Relaxed structures from a DFT study of the reaction I* + H* → HI(g) (recombinative desorption) at the two atoms of one dimer (Si-I and Ge-H) on otherwise H-covered Si(001)-2×1

They can include metastable forms and reference structures, such as a clean host or a free molecule. Learned potentials proposed many of the starting structures, and made any amorphous part.

A slab (GeH47ISi111), relaxed in r2SCAN+rVV10 with the first 64 atoms held:
160
Lattice="15.3748 0 0 0 15.3748 0 0 0 27.5" pbc="T T F"
H 1.922 0.789 6
H 5.766 0.789 6
H 9.609 0.789 6
H 13.453 0.789 6
H 1.922 3.055 6
H 5.766 3.055 6
H 9.609 3.055 6
H 13.453 3.055 6
H 1.922 4.633 6
H 5.766 4.633 6
H 9.609 4.633 6
H 13.453 4.633 6
H 1.922 6.899 6
H 5.766 6.899 6
H 9.609 6.899 6
H 13.453 6.899 6
H 1.922 8.476 6
H 5.766 8.476 6
H 9.609 8.476 6
H 13.453 8.476 6
H 1.922 10.742 6
H 5.766 10.742 6
H 9.609 10.742 6
H 13.453 10.742 6
H 1.922 12.32 6
H 5.766 12.32 6
H 9.609 12.32 6
H 13.453 12.32 6
H 1.922 14.586 6
H 5.766 14.586 6
H 9.609 14.586 6
H 13.453 14.586 6
Si 1.922 1.922 6.968
Si 5.766 1.922 6.968
Si 9.609 1.922 6.968
Si 13.453 1.922 6.968
Si 1.922 5.766 6.968
Si 5.766 5.766 6.968
Si 9.609 5.766 6.968
Si 13.453 5.766 6.968
Si 1.922 9.609 6.968
Si 5.766 9.609 6.968
Si 9.609 9.609 6.968
Si 13.453 9.609 6.968
Si 1.922 13.453 6.968
Si 5.766 13.453 6.968
Si 9.609 13.453 6.968
Si 13.453 13.453 6.968
Si 0 1.922 8.327
Si 3.844 1.922 8.327
Si 7.687 1.922 8.327
Si 11.531 1.922 8.327
Si 0 5.766 8.327
Si 3.844 5.766 8.327
Si 7.687 5.766 8.327
Si 11.531 5.766 8.327
Si 0 9.609 8.327
Si 3.844 9.609 8.327
Si 7.687 9.609 8.327
Si 11.531 9.609 8.327
Si 0 13.453 8.327
Si 3.844 13.453 8.327
Si 7.687 13.453 8.327
Si 11.531 13.453 8.327
Si 3.876 0 9.684
Si 7.654 0 9.684
Si 11.564 0 9.684
Si 15.342 0 9.684
Si 3.875 3.843 9.683
Si 7.653 3.844 9.684
Si 11.564 3.843 9.684
Si 15.343 3.843 9.684
Si 3.876 7.687 9.684
Si 7.656 7.687 9.685
Si 11.566 7.687 9.684
Si 15.342 7.687 9.686
Si 3.875 11.532 9.683
Si 7.653 11.531 9.684
Si 11.564 11.531 9.684
Si 15.343 11.531 9.684
Si 1.922 0 10.959
Si 9.609 0 10.957
Si 1.922 3.844 10.959
Si 9.608 3.842 10.957
Si 1.923 7.687 10.96
Si 9.613 7.687 10.959
Si 1.922 11.531 10.959
Si 9.609 11.533 10.957
Si 5.765 0 11.126
Si 13.453 0 11.126
Si 5.763 3.841 11.123
Si 13.454 3.842 11.125
Si 5.765 7.687 11.125
Si 13.453 7.688 11.129
Si 5.763 11.534 11.123
Si 13.454 11.533 11.125
Si 1.922 1.922 12.274
Si 9.608 1.921 12.274
Si 1.924 5.766 12.276
Si 9.616 5.765 12.273
Si 1.924 9.609 12.276
Si 9.616 9.61 12.273
Si 1.922 13.453 12.275
Si 9.608 13.453 12.274
Si 5.765 1.922 12.528
Si 13.454 1.921 12.528
Si 5.757 5.763 12.522
Si 13.457 5.762 12.528
Si 5.757 9.612 12.523
Si 13.458 9.613 12.528
Si 5.765 13.453 12.528
Si 13.453 13.454 12.528
Si 0.11 1.922 13.768
Si 3.734 1.922 13.769
Si 7.796 1.923 13.768
Si 11.421 1.917 13.767
Si 7.79 5.748 13.753
Si 11.428 5.742 13.766
Si 0.112 5.765 13.769
Si 3.734 5.766 13.774
Si 0.112 9.61 13.769
Si 3.734 9.608 13.774
Si 7.79 9.627 13.753
Si 11.428 9.633 13.767
Si 0.11 13.453 13.769
Si 3.734 13.453 13.769
Si 7.796 13.452 13.768
Si 11.421 13.458 13.767
Si 8.374 7.687 14.943
Si 0.718 0 14.988
Si 3.126 0 14.988
Si 8.403 0 14.987
Si 10.812 0 14.988
Si 0.719 3.843 14.989
Si 3.127 3.843 14.991
Si 8.405 3.842 14.994
Si 10.813 3.832 14.992
Si 0.718 7.687 14.987
Si 3.127 7.687 14.995
Ge 10.823 7.687 15.023
Si 0.719 11.531 14.989
Si 3.128 11.532 14.991
Si 8.405 11.533 14.993
Si 10.813 11.543 14.992
H 0.182 0 16.381
H 3.662 0.001 16.382
H 7.868 -0.001 16.381
H 11.348 0 16.381
H 0.181 3.843 16.382
H 3.663 3.842 16.384
H 7.862 3.849 16.383
H 11.352 3.836 16.384
H 0.179 7.687 16.38
H 3.654 7.688 16.391
H 0.182 11.531 16.382
H 3.664 11.533 16.384
H 7.861 11.526 16.382
H 11.351 11.54 16.384
H 11.327 7.687 16.471
I 7.373 7.687 17.213
